First-principles data

At the PBEsol, harmonic level, Zr6OsBi2 [P-62m, no. 189] (element: Os) shows a lowest non-acoustic phonon frequency at Γ using the PBEsol functional (negative values denote imaginary modes) of 70 1/cm, a PBEsol maximum zone-center phonon frequency without the nonanalytic term of 221 1/cm, a minimum phonon wavenumber over wave vectors that double the unit cell (DFT-PBEsol, negative when imaginary) of 10 1/cm, a GGA-PBEsol frequency of the leading phonon instability (negative, 0 if absent) of 0 1/cm, a maximum phonon frequency (PBEsol) of 224 1/cm and a ⟨ωph⟩ from PBEsol of 129 1/cm.

According to PBEsol, harmonic, LiIr2Sb [Fm-3m, no. 225] (element: Sb) has a lowest non-acoustic phonon frequency at Γ using the PBEsol functional (negative values denote imaginary modes) of 134 1/cm, a PBEsol maximum zone-center phonon frequency without the nonanalytic term of 415 1/cm, a minimum phonon wavenumber over wave vectors that double the unit cell (DFT-PBEsol, negative when imaginary) of 74 1/cm and a maximum phonon frequency (PBEsol) of 428 1/cm.